Y3AlC (Pm-3m) was studied in r²SCAN, where its DOS at the Fermi level equals 0.092 per eV per atom.
orthorhombic Ta6Cr3Fe3C2 (Imm2, orthorhombic) was studied in r²SCAN, where its DOS at the Fermi level equals 0.37 per eV per atom.
orthorhombic Nb14RhPt (Cmmm, orthorhombic) was studied in r²SCAN, where its DOS at the Fermi level equals 0.82 per eV per atom.
Zr2PdCu (Amm2) was studied in r²SCAN, where its DOS at the Fermi level equals 0.73 per eV per atom.
Within r²SCAN+U, monoclinic La2NiRhO6 (C2/m, monoclinic) is found to have a DOS at the Fermi level of 0.078 per eV per atom.
monoclinic Nb2VW2Mo4 (C2/m, monoclinic) was studied in r²SCAN, where its DOS at the Fermi level equals 0.49 per eV per atom.
trigonal Ti10Sn6B (P-31m, trigonal) was studied in r²SCAN, where its DOS at the Fermi level equals 0.73 per eV per atom.
Within r²SCAN, monoclinic La8PtSn2 (C2/m, monoclinic) is found to have a DOS at the Fermi level of 0.92 per eV per atom.
Within r²SCAN, BaNi5Si3 (Cmcm) is found to have a DOS at the Fermi level of 0.46 per eV per atom.
Within r²SCAN, monoclinic Ba8RhAgAu2 (P2/m, monoclinic) is found to have a DOS at the Fermi level of 0.63 per eV per atom.
Within r²SCAN, rhombohedral Sc4MgRh2Pd (R-3m, rhombohedral) is found to have a DOS at the Fermi level of 0.62 per eV per atom.
Within r²SCAN, orthorhombic Mg5Ir2Cu (Pbam, orthorhombic) is found to have a DOS at the Fermi level of 0.37 per eV per atom.